First-principles data

Task: estimate the HSE06 (partly with r²SCAN force constants) + T-matrix and Boltzmann transport result for an In(Si) center in 3C-carborundum (F-43m, cubic) (defect charge -1, carrier-phonon scattering not included) (remark: the same calculation in r2SCAN missed its lab check on dopants that give free carriers; the defect's scattering is probably a little low; may not be converged in the phonon mesh; from a small supercell, whose images affect the defect strongly).
Answer: κph (T = 300 K, n_def = 1 × 10¹⁷ cm⁻³) 535 W m-1 K-1, lattice thermal conductivity at room temperature for a defect concentration of 1 × 10¹⁸ cm⁻³ 502 W m-1 K-1, kL (300 K, defect conc. 1e19 cm⁻³) 399 W m-1 K-1 and phononic thermal conductivity at room temperature with 1 × 10²⁰ defects per cubic centimeter 215 W m-1 K-1